BiVTe4 (C2/m, no. 12); GGA-PBEsol; average of the 6 shortest interatomic distances from the V site 2.722 angstrom